DFT results

At the LAK on r2SCAN geometries level, an O vacancy (charge +1; the missing O was bonded to 1 In and 2 Ga; nearest metals In at 2.1 Å, Ga at 2.1 Å, Ga at 2.8 Å, Ga at 3.2 Å and Ga at 3.3 Å) in amorphous In-Ga-Zn-O (In:Ga:Zn = 1:3:2) (remark: not checked against measurements; a learned potential made the glass; it may ionize in a larger cell; this form is never the stable one in HSE06) shows an In, Ga and H hyperfine-induced ESR width (SD of the full spectrum about its centre) of 486.4 mT, a second-moment width √M_2 of the full In, Ga and H ESR hyperfine envelope omitting the nucleus with the largest share of M_2 of 28.8 mT and a spin PR (fraction of the ~170-atom supercell) of 0.044.